Formula  Symmetry  Case  Functional  Remark  Result
isolated Y⁰–Re⁰ atom pair  -  lowest electronic state found, head-on collision, by centre-of-mass energy  scalar-relativistic CCSD(T)  not checked against measurements  r_min at 300 eV 0.941 angstrom; r_min at 1000 eV 0.703 angstrom
the reaction Ru(chd)* → Ru(cyclo[CH2CHCHCHCHCH])* + H* on Ru(10-11)  -  chd: 1,3-cyclohexadiene  rev-vdW-DF2  the barrier may be too low, as DFT didn't follow the whole path  C-H bond length in the transition state (breaking bond) 1.48 angstrom; transition-state imaginary-mode wavenumber with immobile slab atoms, sign dropped 760 cm-1; Q_ads^TS (Bader, net) 0.18 e; ZPVE correction to the forward barrier height -0.08 eV
amorphous HfO2 with 6.7 OH per nm²  -  HfCl4 adsorbed on a full inhibitor layer of iodoethane (bound by EtI → C2H5* + I*; 1.7 per nm²), less one molecule per cell,, 1.19 nm² cell  optB88-vdW//r²SCAN+rVV10  not checked against measurements; includes a rearrangement of the surface; one patch of a glass that a learned potential made  ΔE_ads for the molecularly adsorbed state (negative = stable) -2.33 eV
non-crystalline Si3N4 with 4.3 surface NH2 and 4.3 surface NH per square nanometer  -  inhibitor layer of pivalic acid (bound by tBuCOOH + NH2* → C5H9O2* + NH3), 1.16 nm² cell  rev-vdW-DF2//r²SCAN+rVV10  r2SCAN+rVV10 missed its lab check on layers' densities and losses; one patch of a glass that a learned potential made; the slab has a lower form  saturation coverage θ_sat (filled until no sites remain or further molecules gain over 0.6 eV less than the first) 2.6 molecules per nm²
clean, 2×1-reconstructed (001) face of silicon  -  band of the scissor of BH2 bonded to Si (one mode per cell) at the reacting site after the step BH3(g) → BH2* + H* (at the two atoms of one dimer (bare Si and bare Si)), 2.4 nm² cell  rev-vdW-DF2  not checked against measurements; the product may have lower forms  IR intensity per cell from the dynamic dipole normal to the surface 13 km/mol
gaseous GaH3(PH3)⁻  -  doublet, rearranged, anion of: trihydrido(phosphine)gallium  ωB97X-D3(BJ)  -  Hirshfeld charge q(Ga) 0.03 e; Hirshfeld Nα − Nβ for the Ga atom 0.18
isolated Be⁰–Zn⁰ atom pair  -  lowest electronic state found, relative to the separate atoms  scalar-relativistic MP2  not checked against measurements  pair potential V(r) at r = 0.35 Å 682.8 eV; pair potential V(r) at r = 0.4 Å 493.2 eV; pair potential V(r) at r = 0.45 Å 366.0 eV; pair potential V(r) at r = 0.5 Å 274.6 eV; pair potential V(r) at r = 0.6 Å 156.0 eV; pair potential V(r) at r = 0.7 Å 91.14 eV
4H-CSi  #186  F(C) defect, 4H polytype, charge 0, Cs symmetry  RPBE at r²SCAN's lattice  -  length of the defect's F-Si bond 1.697 angstrom
α-quartz SiO2(0001) with 9.7 F per nm²  -  etch step (*O)2SiF2 + ClF3(g) → (*O)SiF3 + *OClF2 (ClF3 breaking the Si-O back bond), 1.44 nm² cell  RPBE//r²SCAN+rVV10  r2SCAN+rVV10 missed its lab check on barriers; a lower path may exist; other bonds change too  activation barrier in the reverse direction 0.84 eV
polar orthorhombic ZrO2 (space group 29) with a cation-site Si fraction of 6.25%  -  (111) film at -1% biaxial strain, one quasi-random Zr30Si2O64 cell  r²SCAN+rVV10  -  mean Si charge state from Bader partitioning, positive for electron loss 3.31 e; mean Zr charge state from Bader partitioning, positive for electron loss 2.69 e; mean O charge state from Bader partitioning, positive for electron loss -1.36 e
Mo(110) (clean surface)  -  reaction Mo-[C3H7Si]* + MoCl5 → Mo-MoCl4* + [C3H7Si]Cl at a full inhibitor layer of trichloro(propyl)silane (bound by Si(nPr)Cl3 → SiC3H7* + 3 Cl*; 2.0 per nm²), 1.54 nm² cell, gas at 10 Pa  transition-state theory on optB88-vdW//r²SCAN+rVV10  not checked against measurements; other bonds change too; with estimated vibrations  Ea for desorption of the gaseous product (Arrhenius, 400 °C) 1.73 eV; base-10 logarithm of the product desorption rate constant in s⁻¹ at 400 °C 6.0
amorphous In-Ga-Zn oxide (In:Ga:Zn = 3:1:2)  -  36 In atoms, defect-free, quenched sample 2  r2SCAN  not checked against measurements; a learned potential made the glass  average initial-state In 1s binding energy shift of the 17 atoms coordinated by 5 O, relative to the average over all In atoms 0.07 eV; average initial-state In 1s binding energy shift of the 18 atoms coordinated by 6 O, relative to the average over all In atoms -0.08 eV